1. monoclinic ZrO<sub>2</sub> (space group P2<sub>1</sub>/c, No. 14), Si substitutional on O, at the 4e position, surrounded by 3 zirconium and 1 oxygen atoms averaging 2.21 Å away: DD-RSH-CAM (4+/2+) defect level above the top of the valence band 4.09 eV, (4+/2+) defect level below the bottom of the conduction band 2.20 eV, (2+/0) defect level above the top of the valence band 5.09 eV, (2+/0) defect level below the bottom of the conduction band 1.20 eV, (0/2-) defect level above the top of the valence band 5.32 eV, (0/2-) defect level below the bottom of the conduction band 0.97 eV
2. anatase (TiO<sub>2</sub>), Cu substitutional on Ti: G0W0@r2SCAN + r2SCAN relaxation energies (remark: not converged with the cell's size; less sure for a partly filled d or f shell; the host's gap is unsure; a doubtful quasiparticle; not checked against measurements) (2-/3-) defect level above the top of the valence band 3.67 eV
3. substitutional Br on the Se site in freestanding 1T-ZrSe<sub>2</sub> monolayer: r2SCAN+rVV10 + SOC (remark: a shallow level, mostly set by the cell's size; depends on the cell's size; such values missed their lab check) (+/0) defect level above the top of the valence band 0.52 eV, donor ionization energy (+/0) 0.17 eV, ε(+1/0) vs. vacuum -5.31 eV
4. wurtzite CdS (space group P63mc), F on S's site: DD-RSH-CAM (remark: this method missed its lab check) (+/-) defect level above the top of the valence band 2.64 eV, (+/-) defect level below the bottom of the conduction band 0.17 eV
5. α-quartz SiO<sub>2</sub> (space group P3<sub>2</sub>21, No. 154), Ag at an interstitial site: r2SCAN with HSE06 band edges (remark: a lower state may be missing; less sure for a partly filled d or f shell; the host's gap may be too narrow) (+/-) defect level above the top of the valence band 6.01 eV, (+/-) defect level below the bottom of the conduction band 1.78 eV
6. GaAl7N8 (space group Cm), Pt on Al's site, an ordered alloy, on the 2a site with 4 N neighbours at a mean 1.90 Å: HSE06 (remark: spin-orbit coupling matters here, and is left out; less sure for a partly filled d or f shell; the host's gap may be too narrow) (2+/+) defect level above the top of the valence band 0.48 eV, (2+/+) defect level below the bottom of the conduction band 4.75 eV, (+/0) defect level above the top of the valence band 1.46 eV, donor ionization energy (+/0) 3.77 eV, acceptor ionization energy (0/-) 2.76 eV, (0/-) defect level below the bottom of the conduction band 2.47 eV
7. zinc-blende GaAs (space group F-43m, No. 216), Ba substitutional on Ga: r2SCAN with HSE06 band edges (remark: spin-orbit coupling matters here, and is left out; this method missed its lab check) acceptor ionization energy (0/-) 0.64 eV, (0/-) defect level below the bottom of the conduction band 0.71 eV
8. YAG (Y<sub>3</sub>Al<sub>5</sub>O<sub>12</sub>), Ta substitutional on Y: DD-RSH-CAM (remark: spin-orbit coupling matters here, and is left out; less sure for a partly filled d or f shell; the carriers may be the host's own; a charge may not be stable; the host's gap may be too wide) acceptor ionization energy (0/-) 7.45 eV, (0/-) defect level below the bottom of the conduction band 0.64 eV